First-principles data

Crystal  Space group  Case  Method  C11 [GPa]  C12 [GPa]  C13 [GPa]  C33 [GPa]  C44 [GPa]
rhombohedral AlGa4PN6  R3, no. 146  on the lattice of Ga4AlBN6  r2SCAN meta-GGA  363.6  170.4  192.8  469.2  -67.78